## low-density amorphous InGaZnO4 (5.53 g/cm³), 12 non-hydroxyl O atoms (those within 4 Å of the defect) at interstitial H (charge +1; as a hydroxyl; nearest metals In at 2.6 Å, Zn at 2.7 Å, In at 2.8 Å, Ga at 3.0 Å and In at 3.1 Å)
r²SCAN results
remark: not checked against measurements; a learned potential made the glass; without the cell's charged background, about 0.2 eV higher per unit of positive charge
mean initial-state ΔE_B(O 1s) relative to the same atoms with no defect: 0.10 eV